Computed values

diamond cubic silicon (space group Fd-3m, #227), Si vacancy (V_Si), spin magnetic moments of 0 and 1 μB in charge states 0 and -1, respectively
functional: DD-r2SCAN
remark: the spin is unsure
ΔQ in the one-dimensional configuration coordinate diagram (0/-1): 2.70 amu^½ Å
largest shift in atomic position between the relaxed 0 and -1 charge states: 0.20 Å

AlCl3 on 4H-SiC(0001) terminated by one OH group per surface Si atom, adsorbed as the whole molecule, 1.02 per square nanometre
functional: RPBE-D3//r2SCAN+rVV10
remark: not checked against measurements; an idealized termination; counts from the monomer, though the vapour can be largely dimers
E_slab+ads − E_slab − E_ads,free: -1.25 eV

absorbed moisture (a single H2O, molecular or as two -OH groups) in amorphous indium-gallium-zinc oxide with a metal atom ratio of 2:1:1, charge 0, as two hydroxyls, with O bonded to Zn at 1.97 Å, Zn at 2.04 Å, Ga at 2.08 Å, and O bonded to Zn at 2.01 Å, In at 2.23 Å, In at 2.35 Å
functional: r²SCAN
remark: a learned potential made the glass
highest harmonic vibrational frequency of the defect atoms (host fixed): 3561 cm⁻¹
average Bader effective charge of the O in question: -1.28 e

CH3C(CH2)NCCH2 adsorbed on Si-terminated CoSi2(111)
functional: RPBE//rev-vdW-DF2
remark: the same calculation in rev-vdW-DF2 missed its lab check
chemisorption or physisorption energy (negative if bound): -1.19 eV
formation energy taking CH4(g), NH3(g) and H2(g) as reference states: 6.85 eV

bare TiN(100), bis(cyclopentadienyl)ruthenium adsorbed on a full inhibitor layer of bis(dimethylamino)dimethylsilane (bound by SiMe2(NMe2)2 → SiC4H12N* + C2H6N*; 1.1 per nm²), less one molecule per cell,, 1.78 nm² cell
functional: r2SCAN+rVV10
remark: not checked against measurements
molecular E_ads, negative for exothermic adsorption: -0.84 eV

cubic yttria (space group Ia-3, #206), O vacancy paired with an O vacancy (V_O–V_O), charge +1, spin 1/2, about C2 symmetry, nucleus: Y with 4 O at 2.23 to 2.24 Å, with the most spin
functional: DD-PBE0 on HSE06 geometries
Voronoi spin population of the atom: 0.180 electrons

Ti5Si3 (pentatitanium trisilicide) (space group P63/mcm, #193), Zn interstitial (Zn_i)
functional: PBEsol on r2SCAN geometries
remark: not checked against measurements
dissolution energy of Zn, referenced to bulk Zn: 1.16 eV

the gas-phase dissociative ionization e⁻ + TiBr3 → TiBr2⁺ + Br + 2 e⁻
functional: PBE0-D3(BJ)//ωB97X-D3(BJ)
remark: not checked against measurements
thermodynamic energy threshold E_thr at 0 K: 11.73 eV

amorphous In-Ga oxide (In:Ga = 3:1), O atom (bonded to 1 In and 2 Ga; 2.99 Å from the defect) at an O vacancy (charge 0; the missing O was bonded to 4 In; nearest metals In at 1.8 Å, In at 2.2 Å, In at 2.3 Å, In at 2.4 Å and Ga at 3.6 Å)
functional: r²SCAN
remark: such values missed their lab check; a learned potential made the glass
¹⁷O C_Q: 6.05 MHz
EFG tensor asymmetry: 0.49

the gas-phase reaction Cu(NH2) → Cu + NH2
functional: ωB97M-V//PBE0-D3(BJ)
remark: not checked against measurements
bond dissociation enthalpy (BDE) at 298 K: 257.2 kJ mol⁻¹
reaction Gibbs free energy at 298 K and 1 bar: 224 kJ mol⁻¹
reaction Gibbs free energy at 500 K and 1 bar: 201 kJ mol⁻¹
reaction Gibbs free energy at 700 K and 1 bar: 178 kJ mol⁻¹

transformation of H3PO4 plus SiH(OH)2(NHSiH3) into SiH3(NH2) plus P(O)(OH)2(OSiH(OH)2) under aqueous conditions, 1 mol dm⁻³ in pure water, undissociated forms, no explicit solvent
functional: r2SCAN-D4/SMD//B3LYP-D4
remark: checked against only a few measurements
Gibbs free energy of reaction at 25 °C: -31.1 kJ mol⁻¹

aniline adsorbed on Si0.5Ge0.5(100)-(2×1), with one Cl on each dimer atom, coverage 0.82 per nm², intact
functional: ωB97M-V//r2SCAN+rVV10
remark: not checked against measurements; one random arrangement of the alloy
E_slab+ads − E_slab − E_ads,free: -0.55 eV

SiMe2(NMe2)2 adsorbed on dried amorphous SiO2, with strained, exposed Si and 1.4 free OH per nm², adsorbed as the whole molecule, 0.69 per square nanometre
functional: r2SCAN+rVV10
remark: one small patch, and a learned potential made the glass; the surface is metastable, as it has a lower form
E_def,surf: 1.31 eV
molecular deformation energy on adsorption: 0.49 eV
E_int between the deformed adsorbate and surface: -3.68 eV
non-local van der Waals contribution to the adsorption energy: -0.56 eV

second Si–N cleavage intermediate of Si(NHSiH3)(NH2)2-NH2 (SiN_x cluster model) in aqueous medium with H3PO4 as the attacking reagent, 3 further explicit waters, etchant at 1 mol/L, associative path; at this point: adduct
functional: B3LYP-D4/C-PCM
Si–N_LG distance (LG: leaving group): 1.961 Å
Si–O distance to the incoming group: 1.673 Å
∠(new ligand–central atom–leaving group): 91 °

gas-phase protolysis CoCp2 + HI → CoCpI + CpH
functional: transition-state theory with Eckart tunneling on r2SCAN-D4//ωB97X-D3(BJ)
remark: the same calculation in ωB97M-V missed its lab check on rates; needs a change of spin, so may be far slower
log₁₀ k∞(100 °C) on the quartet PES (k∞ in cm³ molecule⁻¹ s⁻¹): -24.8
log₁₀ k∞(200 °C) on the quartet PES (k∞ in cm³ molecule⁻¹ s⁻¹): -22.1
log₁₀ k∞(300 °C) on the quartet PES (k∞ in cm³ molecule⁻¹ s⁻¹): -20.4
log₁₀ k∞(400 °C) on the quartet PES (k∞ in cm³ molecule⁻¹ s⁻¹): -19.2

loss of H⁺ from the neutral complex [Mo(OH)4(H2O)2] to give [Mo(OH)5(H2O)]⁻ in water
functional: r2SCAN-D4/SMD//B3LYP-D4 with 12 explicit outer waters
remark: the same calculation in ωB97M-V/SMD missed its lab check; the method's mean absolute error on like measurements is 2.6 log units
−log Ka at 25 °C: 6.5